With hybrid DFT (HSE06), we obtain for Cs2KSbF6 (Fm-3m) a computed band gap of 5.4 eV.
With r²SCAN0, we obtain for BaZnP2O7 (P-1, no. 2) a computed band gap of 7.8 eV.